Calculated properties

* Li2VNbO6 in R-3: PET-OMAD-S (machine-learned potential) polycrystalline shear modulus in the Voigt-Reuss-Hill approximation 97.15 GPa, E_VRH 237.9 GPa, elastic stiffness c11 276.8 GPa, elastic stiffness c12 59.26 GPa, elastic stiffness c13 89.73 GPa, elastic stiffness c33 265.7 GPa